According to r2SCAN, Cs substituting for Rb in RbK4CuO2Se (P4/mmm) (1 in 4) has a substitution energy of 0.13 eV. According to r²SCAN+rVV10, a neutral chromium-on-copper antisite defect (next to 12 Cu) in cubic CrCu7 (#225) (cell size N_atoms = 32) has a density of states within about 0.4 eV of the Fermi energy of 0.356 states/eV per atom, a spin polarisation near the Fermi level of -5.20 %, a total spin magnetic moment of the cell of 21.08 μB and a highest spin magnetic moment among all atomic sites of 3.529 μB.